DFT results

r2SCAN, against HSE06's band edges predicts that Pb on Bi's site in Bi6SeO12 (R-3) has a donor CTL below the CB minimum of 1.88 eV, a deepest defect level measured from the nearest band edge of 1.15 eV, an acceptor level above the VBM of 1.15 eV, a classical capture barrier height in the configuration coordinate diagram of 0.51 eV and a photon energy at the acceptor emission maximum of 1.30 eV.

the RPA on parting layers (on PBEsol's orbitals, with r2SCAN+rVV10's spacing and relaxation) predicts that SnLiN (P63mc, no. 186) has an exfoliation energy per unit area at the RPA level of 60.8 meV/Å^2.